r²SCAN+D3(BJ) predicts that SrTiO3 (strontium titanium trioxide) (P63/mmc, hexagonal) has a hole eff. mass (directional harmonic avg.) of 1.502 mₑ.

DFT-PBEsol gives an isolated sheet of Mo2ReS5Se (biaxial strain ε∥ = +1.6%) (remark: doubtful) a workfunction of 4.2 eV.

DFT-PBE gives an isolated sheet of GaS (gallium monosulfide) (remark: without LO-TO splitting) an ω_max(Γ) of 358 1/cm.

PBE+D3(BJ) predicts that w-boron nitride (biaxial ε∥ = -0.75%, (0001) plane) has a lowest optical phonon frequency at Γ (imaginary shown as negative) of 474.6 1/cm and a relative permittivity εr (electronic contribution, averaged over directions) of 4.599. Measurements on unstrained BN (zincblende, F-43m) find an electronic permittivity of 4.5.

SevenNet-l3i5 (machine-learned potential) gives HfNbTi2O8 (Cmmm, orthorhombic) a lowest optical phonon frequency at Γ (imaginary shown as negative) of 76.86 1/cm.

SCAN predicts that PbCdTe2 (P-6m2, hexagonal) has a DOS within ~0.2 eV of EF of 0.033 states/eV per atom.

DFT-PBEsol gives Al4P3As (Cm, monoclinic) a formation enthalpy of -0.5 eV/atom.

DFT-r2SCAN gives WTeO6 (P21, monoclinic) a V/N of 13 A^3/atom.